With r²SCAN, we obtain for a Zn atom (bonded to 4 O; 3.11 Å from the defect) at an O vacancy (charge +2; the missing O was bonded to 1 In, 1 Ga and 1 Zn; nearest metals Zn at 2.0 Å, In at 2.3 Å, Ga at 2.5 Å, Zn at 3.1 Å and In at 3.3 Å) in melt-quenched amorphous InGaZnO₄ (quench rate 270 K/ps) (remark: such values missed their lab check; a learned potential made the glass) a QCC C_Q for Zn-67 of 19.3 MHz and an electric-field-gradient (EFG) asymmetry η of 0.55.